Computed values

- MoNb(010) surface (Cmmm), 18.4 Å film: AM05 density of states within about 0.2 eV of the Fermi level 0.789 states/eV per atom
- Ni2CoMnB2 (Fmm2): DFT (PBEsol) density of states within about 0.2 eV of the Fermi level 0.843 states/eV per atom, spin polarisation near the Fermi level -10.40 %, largest spin moment on one atom 1.773 μB
- Ni2Ge(001) surface (Pnma), 14.5 Å film: DFT-LDA density of states within about 0.2 eV of the Fermi level 0.552 states/eV per atom
- Zr2CN(10-10) surface (R-3m), 4.7 Å film: DFT (PBE) density of states within about 0.2 eV of the Fermi level 0.557 states/eV per atom
- Rh (Fm-3m), (311) surface, 11.4 Å film: DFT (PBEsol) density of states within about 0.2 eV of the Fermi level 1.553 states/eV per atom
- BaIn4, (100) film, about 7 Å thick, with Mg for the outermost In: DFT (PBEsol) (remark: doubtful) density of states within about 0.2 eV of the Fermi level 0.789 states/eV per atom
- TiCrH (Amm2), (110) surface, 5.0 Å film: DFT (PBE) (remark: doubtful) density of states within about 0.2 eV of the Fermi level 0.884 states/eV per atom
- Ga3Lu (Pm-3m): WC density of states within about 0.2 eV of the Fermi level 0.381 states/eV per atom
- LaAu (Cmcm): revPBE density of states within about 0.2 eV of the Fermi level 0.787 states/eV per atom, mean Fermi velocity 4.142 10⁵ m/s
- inverse Heusler RuMn2Si: DFT-LDA (remark: doubtful) density of states within about 0.2 eV of the Fermi level 0.348 states/eV per atom, mean Fermi velocity 2.293 10⁵ m/s, spin polarisation near the Fermi level 79.14 %, largest spin moment on one atom 2.479 μB
- 4H-Ag(0001) surface, 16.9 Å film: DFT (PBEsol) density of states within about 0.2 eV of the Fermi level 0.281 states/eV per atom
- Al4Li9(100) surface (P-1), 13.0 Å film: DFT (PBE) density of states within about 0.2 eV of the Fermi level 0.408 states/eV per atom
- AgLi, (110)-cut slab, about 11 Å thick, with Mn for the outermost Li: DFT (PBEsol) density of states within about 0.2 eV of the Fermi level 0.491 states/eV per atom, spin polarisation near the Fermi level -39.58 %, largest spin moment on one atom 4.135 μB
- YCu (Pm-3m), (110) surface, 7.4 Å film: DFT (PBE) density of states within about 0.2 eV of the Fermi level 0.924 states/eV per atom
- CuCo(11-20) surface (P-6m2), 3.7 Å film: DFT (PBEsol) density of states within about 0.2 eV of the Fermi level 1.045 states/eV per atom, spin polarisation near the Fermi level -65.86 %, largest spin moment on one atom 1.861 μB
- Ni2SrGe2 (I4/mmm): DFT-LDA density of states within about 0.2 eV of the Fermi level 0.624 states/eV per atom